{"compound": "tetragonal GaAg₂BTe₄", "space_group": "I4̄, #82", "method": "DFT-r2SCAN", "B_0 [GPa]": 53}